single ruthenium adatom on Cu(100) whose surface layer is a quarter Ga by RPBE (remark: the same calculation in r2SCAN+rVV10 missed its lab check on metal adatoms; the added element's arrangement is assumed) -> adsorption energy relative to the free atom (negative = bound) -3.455 eV